Calculated properties

We ran DFT-r2SCAN on Ta2NbMo5 in I4/mmm, tetragonal and found that its mean atomic volume is 16.4 Å^3/atom. When Pt2Ga2Sn in P-3m1, trigonal is calculated with PET-OMat-S (machine-learned potential), the formation enthalpy is -0.46 eV/atom. When Ba4Rh2AgAuN2 in I4/mmm, tetragonal is calculated with TM, the mean density of states in a window of roughly ±0.4 eV centred on E_F is 0.428 states/eV per atom. When Ge2S3H2 in R-3, rhombohedral (at a pressure of 1.5 GPa) is calculated with TASK, the calculated minimum vertical band gap is 3.458 eV. When W4CuAgGa2 in Pm, monoclinic (+1.5% isotropic strain within the (001) plane) is calculated with SevenNet-0 (machine-learned potential) (remark: doubtful: it relaxed to a cell whose proportions differ from the given one's by over 8%), the mean atomic volume is 16.0 Å^3/atom. We ran DFT-PBEsol on ordered RbPbAs0.5P0.5 in R3m, rhombohedral and found that its mean atomic volume is 33.6 Å^3/atom. We ran PET-OMat-S (machine-learned potential) on Zr4RuGa in P4/mcc, tetragonal and found that its compression modulus is 101 GPa. When Ti2Ag in Cmmm, orthorhombic is calculated with EAM (force field), the arithmetic mean of the Voigt and Reuss shear moduli is 30.74 GPa, the isotropic Young's modulus in the Voigt–Reuss–Hill (VRH) scheme is 84.06 GPa, the isotropic Poisson ratio (VRH) is 0.367, the aggregate compressional wave velocity V_P is 4.827 km s⁻¹, the speed of sound (shear waves, polycrystal) is 2.210 km s⁻¹ and the θ_D^el is 283.4 K.